Simulation summary

sinoite (Si2N2O), Mo hopping between interstitial positions, path: the lowest for long-range travel along one line, charge +2; HSE06 (remark: a rival form or path lies close; the supercell may bias an open shell's anisotropy; not checked against measurements); lowest principal value of the migration dipole tensor, P_saddle − ⟨P_ground⟩ with the ground state averaged over its orientations (positive when it dilates the lattice) -3.7 eV; intermediate principal value of the saddle-point elastic dipole tensor relative to the orientation-averaged ground state (positive = expansive) 0.5 eV; highest principal value of the activation elastic dipole tensor (saddle point minus orientation-averaged ground state, positive for expansion) 2.7 eV
interfacial W at coincident Cu(111)/Ti(0001), one solute atom per 0.66 nm², with Ti strained -0.6% and -0.6% to fit a 4:3 surface-cell match at 30° rotation; PBEsol (remark: not checked against measurements; an idealized interface, with no sites tried inside the Ti); segregation energy at the most stable site, relative to a substitutional site in bulk Cu (negative = favorable segregation) -0.79 eV
InP, Mg replacing In complexed with O replacing P, lowest-energy structure taken separately for each charge; DD-r2SCAN; P_min (q = 0), lowest principal value of the elastic dipole tensor Pij (P > 0 for expansion) -11.9 eV; intermediate eigenvalue of the elastic dipole tensor in charge state 0 (positive for lattice expansion) -11.9 eV; largest principal value of the elastic dipole tensor in charge state 0 (positive for lattice expansion) -11.6 eV
monoclinic (P21/c) HfO2 with Sc on 12.5% of the cation sites and W on 6.25% of the cation sites, stress-free, one quasi-random Hf26Sc4W2O64 cell; HSE06 (remark: not checked against measurements); theoretical band gap (counting any defect levels) 3.82 eV
GaP, Ga self-interstitial, spin magnetic moments of 1 and 0 μB in charge states +2 and +1, respectively, metastable in charge state +1; DD-r2SCAN (remark: such barriers missed their lab check, and real ones can be far lower); height of the crossing point above the initial-state minimum in the configuration coordinate diagram, hole capture at q = +1 0.57 eV; hole capture barrier from Marcus theory (initial charge state +1) 0.67 eV
pristine m-ZrO2(-111), ordered monolayer of the phosphonic acid C12H11O3P (R-PO(OH)2 → RPO3H* + H*, R = biphenyl-4-yl, H* on a surface anion), packing density 4.51 molecules/nm², 2 per supercell; rev-vdW-DF2 (remark: a proton has passed between the heads, so the equation gives their average form); mean count of surface attachment bonds 1.5 per molecule; average O(molecule)–Zr(surface) bond distance 2.23 Å
anatase TiO2 (I41/amd), N on O's site next to N on O's site, charge +1, spin 1/2, about Cs symmetry, nucleus: Ti with 4 O at 1.88 to 1.93 Å and 2 N at 1.93 to 2.09 Å, 2.09 Å from the atom with the most spin; PBEsol on HSE06 geometries (remark: hardly checked against measurements for such a metal; this charge is never the stable one; much of the isotropic part may be the PAW potential's error; the orbital term is left out, and may be large); A_iso(⁴⁷Ti) 3.63 MHz
amorphous SiO2 with 4.1 OH per nm², band of the Si-O stretch of OH bonded to Si (mixed with the Si-O stretch of O bonded to Hf and Si; the higher in wavenumber of 2 such; one mode per cell) at the reacting site after the step O-H* + O-HfCl3* → (O)2HfCl2* + HCl (earlier: HfCl4 binds at O-H and loses Cl as HCl), 1.5 nm² cell; rev-vdW-DF2 (remark: one small patch, and a learned potential made the glass; the product may have lower forms); mean length of the bonds involved in the stretch 1.617 Å
gaseous GeMe2(tBu), name: (tert-butyl)dimethylgermanium; binary-encounter-Bethe (BEB) theory on G0W0 levels//ωB97X-D3(BJ) (remark: not checked against measurements); electron-impact total ionization cross section (TICS) at 50 eV 21.9 Å²; electron-impact total ionization cross section (TICS) at 70 eV 22.7 Å²; electron-impact total ionization cross section (TICS) at 100 eV 21.6 Å²; electron-impact total ionization cross section (TICS) at 200 eV 16.6 Å²; electron-impact total ionization cross section (TICS) at 500 eV 9.51 Å²; electron-impact total ionization cross section (TICS) at 1000 eV 5.70 Å²
Dy/F co-substituted anatase TiO2 with 1 Dy on the Ti sublattice and 1 F on the O sublattice per 16 f.u., most favorable arrangement found, no external stress; HSE06 on r2SCAN+rVV10 geometries (remark: the same calculation in r2SCAN+rVV10 missed its lab check; the rutile cell can't hold a distortion that may lower it; the frozen 4f shell biases this method; these methods wrongly put other TiO2 phases below rutile); E − E_rutile -100.0 meV per formula unit
a single Ru adatom on Pt(111) with a quarter monolayer of I; r2SCAN+rVV10 (remark: this method missed its lab check on metal adatoms; the adatom is metastable, as it's lower once it enters or rearranges the surface; functionals disagree on its spin; the slab's magnetism may be an artefact; the added element's arrangement is assumed); energy of adsorption from the free atom (negative for stable adsorption) -5.398 eV
pristine (110) face of RuAl, ordered monolayer of the sulfonic acid C18H38O3S (R-SO3H → RSO3* + ½ H2, R = octadecyl); BEEF-vdW on rev-vdW-DF2 geometries (remark: this kind of calculation missed its lab check; r2SCAN+rVV10's magnetism here may be an artefact); coverage Γ with the lowest energy per adsorbed molecule (3.19 or 3.99) 3.19 molecules/nm²
reaction Ta(CH3)3Cl2* → Ta(CH3)2Cl2* + CH3* on Al-terminated Al3Ta(110) precovered with 3.6 CH3CH(CH2)CH3 per nm², 1.4 nm² surface supercell; rev-vdW-DF2 (remark: this method missed its lab check on clean surfaces' barriers; it binds differently on the clean surface; DFT didn't follow the whole path; the clean surface's value is doubtful); ΔEa,app (covered − clean), with gas-phase reference states 0.97 eV
added Rh atom in a-HfAl2O5, EF at midgap; r²SCAN (remark: not checked against measurements; a learned potential made the glass); most stable charge state 1 e
amorphous In-Ga-Zn oxide (In:Ga:Zn = 2:1:1), O atom (of those within 4 Å) whose 1s level changes most at an O vacancy holding one H (charge +1); r²SCAN (remark: such values missed their lab check; a learned potential made the glass; some sites include a lasting rearrangement of the glass); ¹⁷O C_Q magnitude (mean of the 5 sites with 3 In and 1 Ga neighbors) 2.25 MHz
Si0.5Ge0.5(100)-2×1 with 1 ML of Cl (one on every dimer atom), surface Ge atom (bonded to 2 Si and Ge, and to C of the adsorbate; 1.9 Å below the adsorbate-free surface's top heavy atom) beside reacted ZnEt2 (split into C2H5ClZn (with Cl from the slab, on Cl) and C2H5 (on Ge)), surface coverage 0.82 nm⁻²; r2SCAN ΔSCF on r2SCAN+rVV10 geometries (remark: its lab check passed, but had no case like this; one random arrangement of the alloy; a 3p hole stands in for the 3d one; other products may be lower); BE(Ge 3d5/2) relative to E_vac of the surface prior to adsorption (single-line experimental calibration) 34.97 eV; binding energy offset of the germanium 3d5/2 photoemission peak from the substrate's own peak -0.01 eV; initial-state part of BE(Ge 3d5/2) − BE(substrate Ge 3d5/2) -0.17 eV; Ge 3d5/2 final-state shift vs. the substrate line 0.16 eV
amorphous indium gallium zinc oxide with an atomic ratio of In:Ga:Zn = 5:1:6, In atom (with a share of the trapped electrons; neighbours O at 2.07, 2.16, 2.24 and 2.38 Å; nearest metal In at 2.90 Å; 3.94 Å from the defect) at interstitial H (charge -1; as a hydroxyl; nearest metals Zn at 2.3 Å, Zn at 2.4 Å, Zn at 2.5 Å, In at 2.9 Å and Zn at 2.9 Å); HSE06 on r2SCAN geometries (remark: such values missed their lab check, which had only other elements; a learned potential made the glass; it may ionize in a larger cell; metals trap two of the electrons, and in HSE06 such forms are almost never as stable as charge +1; includes a lasting rearrangement of the glass); QCC C_Q for In-115 -332 MHz; quadrupole asymmetry parameter η 0.34
amorphous In-Ga-Zn oxide (In:Ga:Zn = 10:1:1), O atom (bonded to 4 In; 2.96 Å from the defect) at interstitial H (charge +1; as a hydroxyl; nearest metals Zn at 2.5 Å, In at 2.8 Å, In at 2.9 Å, In at 2.9 Å and In at 3.0 Å); HSE06 on r2SCAN geometries (remark: such values missed their lab check; a learned potential made the glass); ¹⁷O C_Q -2.59 MHz
reaction Mo(CH2CHCH2)Cp(CO)2* → Mo(CH2CHCH2)Cp(CO)* + CO* on Mo(110) precovered with 11.4 H per nm², 1.75 nm² surface supercell; optB88-vdW//rev-vdW-DF2 (remark: the same calculation in rev-vdW-DF2 missed its lab check on clean surfaces' barriers; an adsorbed state may be short-lived; the barrier may be far too high, as the top wasn't joined to the reactant; no saddle, as the path falls straight to the products); maximum energy along the proposed reaction path, relative to the adsorbed reactant 0.61 eV
gas-phase dissociative ionization e⁻ + MgH(NEt2) → MgH⁺ + NEt2 + 2 e⁻; ωB97M-V//ωB97X-D3(BJ) (remark: not checked against measurements); 0 K thermochemical limit for the reaction 9.94 eV
clean Pd(111), O atom (in C5MoO5; bonded to C; O-C 1.14 Å) of reacted Mo(CO)6 (split into C5MoO5 (on Pd) and CO (on Pd)), surface coverage 0.95 nm⁻²; r2SCAN on r2SCAN+rVV10 geometries (remark: other products may be lower; a charge-transfer final state, so the main line may lie higher); Bader atomic charge q(O) in the core-hole final state, hole charge counted -0.71 e; number of electrons gained by the adsorbate on core-hole formation from Bader analysis, which overestimates the charge transfer 0.91
ZnO, Ag replacing Zn complexed with a vacancy on the O sublattice, spin-polarized, total moment 1 μB at charge state +2 and 0 μB at charge state +1; HSE06 (remark: one vibration describes it poorly; such values missed their lab check); effective phonon frequency ħΩ for charge state +2 in the +2/+1 configuration coordinate diagram 11 meV; SHR in charge state +1, from the geometry of charge state +2 64; effective phonon frequency ħΩ for charge state +1 in the +2/+1 configuration coordinate diagram 13 meV; luminescence band width at 0 K for capture of an electron by the defect with charge +2 0.33 eV
amorphous-phase InGaZnO4, Ga atom (neighbours O at 1.87, 1.88 and 1.90 Å; H at 1.73 Å; nearest metal Ga at 2.91 Å; 1.66 Å from the defect) at an O vacancy holding one H (charge 0; as H on metal; the missing O was bonded to 2 Ga and 1 Zn; nearest metals Ga at 1.7 Å, Ga at 1.8 Å, Zn at 2.0 Å, Zn at 3.8 Å and In at 3.8 Å); r²SCAN (remark: a learned potential made the glass; it may ionize in a larger cell; this form is never the stable one in HSE06); atomic s spin population ρs in the PAW sphere 0.006 electrons; atomic p spin population (PAW sphere) 0.022 electrons; d component of the site-projected spin magnetisation (PAW sphere) 0.018 electrons
near-interface Zn_Hf in an a-HfO2/a-InGaZnO4 stack, 5.5 Å from interface 2 in a-HfO2, coordinated by 7 O; HSE06 (remark: one site in one model; this method missed its lab check); Fermi-contact term A_iso for O-17, atom of highest spin density, q = -1 -65.0 MHz
silicon nitride wet-etch step in which aqueous HF with H3PO4 breaks the Si-N bond of the model cluster Si(NHSiH3)(OH)2-NHSiH3, 3 additional explicit water molecules, 1 M preassociated etchant, associative pathway; LC-ωPBE-D3(BJ)/SMD//B3LYP-D4 (remark: this method missed its lab check; ωB97M-V's Si-N barriers are far below those from measured etch rates); ΔG‡ at 25 °C (maximum rise in G from the reactants or any prior minimum) 39.6 kJ/mol; log10 of the per-bond transition state theory rate in s⁻¹ at 25 °C with 1 M preformed etchant complex 5.9
Ga2O3(010) (β phase) with a hydroxylated surface of 5.8 terminal and 5.8 bridging OH per square nanometre, etch step *Ga + *OH + HF(g) + H2O(g) → *Ga-F + H2O(g) + H2O(g) (HF turning OH into H2O, with H2O as the proton's relay), 1.37 nm² supercell; RPBE//r2SCAN+rVV10 (remark: not checked against measurements); total binding energy of the two coadsorbed reactants relative to the free molecules and surface (negative if bound) -0.48 eV; ΔE_rxn with reactants and products at infinite separation 0.04 eV; energy of reaction for the most favourable site examined, with reactants and products at infinite separation -0.50 eV; reaction energy from separated reactants to adsorbed products -0.90 eV
amorphous oxide of Ga and Zn in the atomic ratio 5:1, Ga atom (bonded to 4 O; 2.39 Å from the defect) at interstitial H (charge -1; as a hydroxyl; nearest metals Ga at 2.4 Å, Zn at 2.5 Å, Zn at 2.5 Å, Ga at 2.6 Å and Ga at 2.7 Å); LAK on r2SCAN geometries (remark: such values missed their lab check; a learned potential made the glass; metals trap two of the electrons; includes a lasting rearrangement of the glass); ⁷¹Ga quadrupole coupling C_Q (eQV_zz/h) 13.1 MHz
perovskite-type CaTiO3 with 1 Ca atom and 1 O atom removed from a cell of 8 formula units, lowest in energy of the configurations tested, no applied stress, space group Pm, referred to pseudocubic axes a ≤ b ≤ c; LDA (remark: not checked against measurements; the perovskite cell's tilts and polarity may come from its cation order; functionals give different space groups); mean interoctahedral B–X–B bond angle 154.0 degrees; maximum deviation from 90° of the angles between lattice vectors 1.2 degrees
fourth transition state in the aqueous cleavage of the Si-Si bond of Si(NH2)3-SiH3 (a cluster model of silicon-rich nitride) by HF2⁻, 3 further explicit waters, etchant at 1 mol/L, associative path; at this point: H transfer; B3LYP-D4/C-PCM; Si–Si_LG distance (LG: leaving group) 4.638 Å; magnitude of the unstable-mode frequency 1352 cm-1
hydrogen interstitial defect in a-In-Si-O, In/Si = 5/1, structure 4, 155 atoms per cell; HISS (remark: a learned potential made the glass; the activation energy is too high, to judge by measurements on In-Ga-Zn oxides); migration energy for long-range transport measured from the global-minimum site, charge state +1 1.44 eV
AlN, S replacing N complexed with a vacancy on the Al sublattice, charge 0, spin 1, about Cs symmetry, nucleus: N with 4 Al at 1.89 to 1.90 Å, 2.9 Å from the atom with the most spin, mean of 2 alike, the higher in isotropic coupling's size of 2 such; r2SCAN on HSE06 geometries (remark: in a test radical the isotropic part was over 25% off the all-electron value); ¹⁴N Fermi contact hyperfine constant 2.50 MHz; axial part b of the ¹⁴N hyperfine interaction (A∥ = a_iso + 2b) 1.24 MHz
amorphous SiO_x network with stoichiometry x = 1.75 (represented by Si40O70), one He atom, static, min.-energy site, 1 cell, d(center–nearest atom) = 3.08 Å in pristine glass, min. contact d(He···O) = 3.10 Å; r2SCAN+rVV10 (remark: the glass is a bond-switching model); Bader charge on He -0.01 e; maximum atomic displacement of the glass 0.03 Å; deformation energy of the glass 0.00 eV